Simulation summary

monoclinic ZrO₂, Li at the Zr position (Li_Zr), M_tot = 1 μ_B at q = -2, M_tot = 0 μ_B at q = -3; HISS (remark: one charge is never the lowest (negative U); such barriers missed their lab check, and real ones can be far lower); E_b,n (classical, CC diagram, q = -2 before capture): 1.14 eV; non-radiative electron-capture barrier by Marcus theory, starting from charge state -2: 1.01 eV
α-Al2O3 (R-3c), Ir on Al's site, net spin 2 μB at charge -2 and 1 μB at charge -3; DFT-HSE06 (remark: one charge is never the lowest (negative U); the spin is unsure; one vibration describes it poorly; such barriers missed their lab check, and real ones can be far lower); E_b,n (classical, CC diagram, q = -2 before capture): 0.71 eV
bixbyite In2O3 (Ia-3), vanadium (V, which isn't a vacancy) on In's site, on the In site with 6 O neighbours at a mean 2.19 Å, net spin 1 μB at charge +1 and 2 μB at charge 0; DD-r2SCAN (remark: the carrier changes its orbital on the way; such barriers missed their lab check, and real ones can be far lower); E_b,n (classical, CC diagram, q = +1 before capture): 0.01 eV; non-radiative electron-capture barrier by Marcus theory, starting from charge state +1: 0.01 eV
ZnO, N at an interstitial site (Nᵢ), M_tot = 0 μ_B at q = +3, M_tot = 1 μ_B at q = +2; DFT-r2SCAN (remark: the same atoms are lower as another defect; a lower electronic state was found; one charge is never the lowest (negative U); one charge would lose its carrier to a band; such barriers missed their lab check, and real ones can be far lower); classical h⁺ capture barrier (CCD curve crossing, q_initial = +2): 0.42 eV
beta-Si₃N₄, vacancy–vacancy defect pair (V_Si–V_N), N site in a shell of 3 Si, mean radius 1.73 Å, charge states +2 and +1 with net moments of 3 μB and 2 μB respectively; DFT-r2SCAN (remark: the same atoms are lower as another defect; the spin is unsure; one charge would lose its carrier to a band; such barriers missed their lab check, and real ones can be far lower); classical h⁺ capture barrier (CCD curve crossing, q_initial = +1): 0.28 eV
InGaZnO4 (P2/m), Li on Zn's site, with its cations ordered, net spin 1 μB at charge 0 and 0 μB at charge -1; DD-r2SCAN (remark: such barriers missed their lab check, and real ones can be far lower); E_b,n (classical, CC diagram, q = 0 before capture): 0.45 eV
GaN, Mo at an interstitial site (Moᵢ), total spin moment of 2 μB in the +4 charge state and 3 μB in the +3 charge state, with a metastable structure in the +4 charge state; DD-r2SCAN (remark: from an extrapolated curve; such barriers missed their lab check, and real ones can be far lower); E_b,n (classical, CC diagram, q = +4 before capture): 1.50 eV
ordered Hf₀.₅Zr₀.₅O₂ (Pc, monoclinic), Y at the Hf position (Y_Hf), total spin moment of 2 μB in the +1 charge state and 1 μB in the 0 charge state, with a metastable structure in the 0 charge state; HISS (remark: the same atoms are lower as another defect; the carrier changes its orbital on the way; the host also self-traps holes; from an extrapolated curve; such barriers missed their lab check, and real ones can be far lower); classical h⁺ capture barrier (CCD curve crossing, q_initial = 0): 0.03 eV
rutile SnO₂, W at the Sn position (W_Sn), M_tot = 0 μ_B at q = +2, M_tot = 1 μ_B at q = +1; DFT-r2SCAN (remark: such barriers missed their lab check, and real ones can be far lower); E_b,n (classical, CC diagram, q = +2 before capture): 0.03 eV; non-radiative electron-capture barrier by Marcus theory, starting from charge state +2: 0.03 eV; classical h⁺ capture barrier (CCD curve crossing, q_initial = +1): 0.09 eV; E_b (Marcus), hole capture, q = +1: 0.09 eV
Ge, Si–N defect pair (Si_Ge–N_Ge), M_tot = 0 μ_B at q = +1, M_tot = 1 μ_B at q = 0; DD-r2SCAN (remark: a lower electronic state was found; one charge would lose its carrier to a band; such barriers missed their lab check, and real ones can be far lower); classical h⁺ capture barrier (CCD curve crossing, q_initial = 0): 0.14 eV; E_b (Marcus), hole capture, q = 0: 0.07 eV
4H-SiC (P6₃mc, hexagonal), Cr at the Si position (Cr_Si), at a cubic (k) Si lattice site, total spin moment 3 μB in the -1 charge state and 4 μB in the -2 charge state; HISS (remark: such barriers missed their lab check, and real ones can be far lower); E_b,n (classical, CC diagram, q = -1 before capture): 0.00 eV; non-radiative electron-capture barrier by Marcus theory, starting from charge state -1: 0.00 eV
Si, Tc at an interstitial site (Tcᵢ), M_tot = 1 μ_B at q = 0, M_tot = 2 μ_B at q = -1; DD-r2SCAN (remark: such barriers missed their lab check, and real ones can be far lower); E_b,n (classical, CC diagram, q = 0 before capture): 1.36 eV; non-radiative electron-capture barrier by Marcus theory, starting from charge state 0: 0.95 eV
monoclinic HfO₂, P at the O position (P_O), O site with 3 Hf ligands, mean bond length 2.08 Å, net spin moment 0 μB when the charge is +5 and 1 μB when it is +4, metastable geometry at charge +4; DD-r2SCAN (remark: it has rearranged away from the named sites; one charge is never the lowest (negative U); the host also self-traps holes; such barriers missed their lab check, and real ones can be far lower); classical h⁺ capture barrier (CCD curve crossing, q_initial = +4): 0.16 eV; E_b (Marcus), hole capture, q = +4: 0.26 eV
α-quartz SiO2 (P3221), interstitial C, net spin 1 μB at charge +1 and 0 μB at charge 0; DD-r2SCAN (remark: one charge is never the lowest (negative U); the same atoms are lower as another defect; such barriers missed their lab check, and real ones can be far lower); classical h⁺ capture barrier (CCD curve crossing, q_initial = 0): 2.21 eV; E_b (Marcus), hole capture, q = 0: 1.58 eV
beta-Ga₂O₃ (C2/m, monoclinic), As at the O position (As_O), O site with 4 Ga ligands, mean bond length 2.01 Å, net spin moment 0 μB when the charge is +3 and 1 μB when it is +2, metastable geometry at charge +2; HISS (remark: it has rearranged away from the named sites; one charge is never the lowest (negative U); the carrier changes its orbital on the way; from an extrapolated curve; such barriers missed their lab check, and real ones can be far lower); E_b,n (classical, CC diagram, q = +3 before capture): 0.10 eV; non-radiative electron-capture barrier by Marcus theory, starting from charge state +3: 0.10 eV
zinc-blende GaP (F-43m), O on P's site, net spin 1 μB at charge 0 and 0 μB at charge -1; DFT-HSE06 (remark: one vibration describes it poorly; from an extrapolated curve; such barriers missed their lab check, and real ones can be far lower); classical h⁺ capture barrier (CCD curve crossing, q_initial = -1): 0.14 eV
AlN, Si at the N position (Si_N), M_tot = 2 μ_B at q = +1, M_tot = 1 μ_B at q = 0; DFT-HSE06 (remark: the carrier changes its orbital on the way; from an extrapolated curve; such barriers missed their lab check, and real ones can be far lower); E_b,n (classical, CC diagram, q = +1 before capture): 2.17 eV; classical h⁺ capture barrier (CCD curve crossing, q_initial = 0): 1.07 eV
hexagonal La₂O₃, O vacancy (V_O), O site with 6 La ligands, mean bond length 2.73 Å, net spin moment 0 μB when the charge is +2 and 1 μB when it is +1, metastable geometry at charge +2; DFT-HSE06 (remark: the host also self-traps holes; such barriers missed their lab check, and real ones can be far lower); classical h⁺ capture barrier (CCD curve crossing, q_initial = +1): 2.10 eV; E_b (Marcus), hole capture, q = +1: 1.22 eV
Si2N2O (Cmc21), interstitial H, net spin 0 μB at charge +1 and 1 μB at charge 0; HISS (remark: a lower electronic state was found; one charge is never the lowest (negative U); the carrier changes its orbital on the way; one vibration describes it poorly; from an extrapolated curve; such barriers missed their lab check, and real ones can be far lower); E_b,n (classical, CC diagram, q = +1 before capture): 0.13 eV; non-radiative electron-capture barrier by Marcus theory, starting from charge state +1: 0.19 eV; E_b (Marcus), hole capture, q = 0: 0.01 eV
HfSiO4 (I41/amd), vacancy of O, net spin 0 μB at charge 0 and 1 μB at charge -1; DFT-r2SCAN (remark: one charge is never the lowest (negative U); the carrier changes its orbital on the way; from an extrapolated curve; such barriers missed their lab check, and real ones can be far lower); E_b,n (classical, CC diagram, q = 0 before capture): 0.12 eV; non-radiative electron-capture barrier by Marcus theory, starting from charge state 0: 0.14 eV